Computed values

| Formula | System | Method | Remark | Result |
|---|---|---|---|---|
| Al(CH3)2Cl* dissociation to Al(CH3)2* and Cl* on the Al/Co-terminated CoAl(110) surface at a preadsorbed CH2CHCH2 coverage of 3.3 nm⁻² | cell cross-section 0.91 nm^2 | rev-vdW-DF2 | this method missed its lab check on clean surfaces' barriers; the barrier may be too high, as the path starts above the reactants' lowest state; the layer rearranges into a higher form than its reference, and a lower one may exist; no saddle, and the path may rise further | Ea along the proposed path (from the adsorbed reactant) 0.49 eV; apparent activation energy along the proposed path, relative to the reactant in the gas phase -0.98 eV |
| the reaction SiHCl2* → SiHCl* + Cl* on Si-terminated tetragonal MoSi2(112) | - | optB88-vdW//rev-vdW-DF2 | the same calculation in rev-vdW-DF2 missed its lab check; no saddle, as the path falls straight to the products | Ea along the proposed path (from the adsorbed reactant) 0.34 eV |
| loss of one H atom from adsorbed SiH3I to the surface, forming SiH2I* and H*, on Si-terminated Mo5Si3(110) | - | rev-vdW-DF2 | this method missed its lab check; it probably has a faster way to split; no saddle, as the path falls straight to the products | Ea along the proposed path (from the adsorbed reactant) 0.16 eV; apparent activation energy along the proposed path, relative to the reactant in the gas phase -1.25 eV |
| reaction AlH(EtCp)* → Al(EtCp)* + H* on Al/Ru-terminated RuAl(110) | - | rev-vdW-DF2 | this method missed its lab check; an adsorbate's ring lies on the surface, and has nearly left its metal; no saddle, as the path falls straight to the products | Ea along the proposed path (from the adsorbed reactant) 0.02 eV |
| the reaction Rh(CH2CHCH2)3* → Rh(CH2CHCH2)2* + CH2CHCH2* on Rh(211) precovered with 2.2 CH2CHCH2 per nm² | 1.78 nm² cell | RPBE//rev-vdW-DF2 | no saddle, as the path falls straight to the products; the reactant is unbound in this method, so this means little | Ea along the proposed path (from the adsorbed reactant) 0.17 eV |
| reaction Cu(hfac)(vtms)* → Cu(hfac)* + vtms* on Al-terminated θ-CuAl2(001) precovered with 5.5 C2H5 per nm² | 1.83 nm² cell, hfac: hexafluoroacetylacetonate, vtms: vinyltrimethylsilane, SiC5H12 | r²SCAN+rVV10//rev-vdW-DF2 | the same calculation in rev-vdW-DF2 missed its lab check on clean surfaces' barriers; the surface itself rearranges; it may split as it lands; no saddle was found on the path | Ea along the proposed path (from the adsorbed reactant) 1.29 eV |
| MoO2I2* → MoO2I* + I* on Mo(110) precovered with 5.3 I/nm² | cell cross-section 1.12 nm^2 | RPBE//rev-vdW-DF2 | the layer rearranges into a higher form than its reference, and a lower one may exist; no saddle, and the path may rise further | Ea along the proposed path (from the adsorbed reactant) 0.51 eV; apparent activation energy along the proposed path, relative to the reactant in the gas phase 0.15 eV |
| dissociation of adsorbed Al(C2H5)3 into adsorbed Al(C2H5)2 and C2H5 on Al-terminated Al3Ta(110) with 17.9 preadsorbed Ta atoms per nm² | cell cross-section 1.4 nm^2 | optB88-vdW//rev-vdW-DF2 | the same calculation in rev-vdW-DF2 missed its lab check on clean surfaces' barriers; an adsorbed state may be short-lived; it may split as it lands; no saddle, as the path falls straight to the products; the top lies below the separated reactants or products | Ea along the proposed path (from the adsorbed reactant) -0.08 eV |
| the reaction Al(CH3CH(CH2)CH3)3Cl* → Al(CH3CH(CH2)CH3)3* + Cl* on Al-terminated Ni2Al3(10-11) | - | optB88-vdW//rev-vdW-DF2 | the same calculation in rev-vdW-DF2 missed its lab check; no saddle was found on the path | Ea along the proposed path (from the adsorbed reactant) 0.42 eV |
| reaction Al(CH3)I* → Al(CH3)* + I* on Al-terminated D023-ZrAl3(110) | - | RPBE//rev-vdW-DF2 | no saddle was found on the path; the top lies below the separated reactants or products | Ea along the proposed path (from the adsorbed reactant) -0.07 eV |
| reaction AlH3(N(CH3)3)* → AlH3* + N(CH3)3* on Al/Sc-terminated Al3Sc(111) precovered with 3.0 (Cp) per nm² | cell cross-section 2.03 nm^2 | r²SCAN+rVV10//rev-vdW-DF2 | the same calculation in rev-vdW-DF2 missed its lab check on clean surfaces' barriers; the surface itself rearranges; may include a further rebuilding of the surface; no saddle was found on the path | Ea along the proposed path (from the adsorbed reactant) 0.68 eV |
| reaction Al(iPr-amd)(CH3)2* → Al(iPr-amd)(CH3)* + CH3* on Co(0001) | iPr-amd: N,N'-diisopropylacetamidinate | rev-vdW-DF2 | this method missed its lab check; no saddle, as the path falls straight to the products | Ea along the proposed path (from the adsorbed reactant) 0.12 eV; apparent activation energy along the proposed path, relative to the reactant in the gas phase -0.97 eV |
| reaction Ru(chd)(CO)3* → Ru(cyclo[CH2CHCHCHCHCH])(CO)3* + H* on Ru(10-15) precovered with 1.2 chd per nm² | 1.69 nm² cell, chd: 1,3-cyclohexadiene | RPBE//rev-vdW-DF2 | an adsorbed state may be short-lived; no saddle, as the path falls straight to the products | Ea along the proposed path (from the adsorbed reactant) 0.52 eV |
| the reaction Ni(PF3)2* → Ni(PF3)* + PF3* on Al-terminated NiAl(100) | - | rev-vdW-DF2 | this method missed its lab check; the barrier may be far too high, as the top wasn't joined to the reactant; no saddle, as the path falls straight to the products | Ea along the proposed path (from the adsorbed reactant) 0.56 eV |
| reaction Hf(CH3)2(NH3)Cp2* → Hf(CH3)2Cp2* + NH3* on Hf/N-terminated HfN(100) | - | optB88-vdW//rev-vdW-DF2 | the same calculation in rev-vdW-DF2 missed its lab check; an adsorbate's ring lies on the surface, and has nearly left its metal; no saddle was found on the path; the top lies below the separated reactants or products | Ea along the proposed path (from the adsorbed reactant) 0.66 eV |
| AlH(CH3)2(ad) → Al(CH3)2(ad) + H(ad) on Al/Ir-terminated IrAl(110) precovered with 3.9 × 10¹⁴ Al atoms/cm² | cell cross-section 1.02 nm^2 | rev-vdW-DF2 | this method missed its lab check on clean surfaces' barriers; it may split as it lands; no saddle was found on the path | Ea along the proposed path (from the adsorbed reactant) 0.32 eV |